* monoclinic hafnium oxide (space group P2_1/c), pair made of a niobium-for-hafnium substitution and an oxygen vacancy defect (NbHf–VO), defect charge -3, spin quantum number 1, O lattice site coordinated to 3 Hf, ⟨d⟩ = 2.08 Å, point symmetry approx. C1: PBEsol on HSE06 geometries (remark: the ground state is unsure) net unpaired spin on all hafnium atoms combined 0.37 electrons, net unpaired spin on all niobium atoms combined 1.24 electrons, net unpaired spin on all oxygen atoms combined 0.39 electrons
* a-In-Ga-O (cation ratio In:Ga = 3:1), O atom (bonded to 4 In at 2.15 to 2.19 Å), quenched structure 6, no defects: r²SCAN (remark: such values missed their lab check; a learned potential made the glass) ¹⁷O C_Q -2.20 MHz, quadrupole asymmetry parameter η 0.78